formula & symmetry & method & volume [Å³/atom] \\
\hline
Pt$_{3}$Ni$_{3}$Cd$_{2}$ & Pmmm, no. 47 & PBEsol & 14 \\